At the r²SCAN level, Ti$_3$C$_2$As [#164] shows an average volume per atom of 12.3 A^3/atom.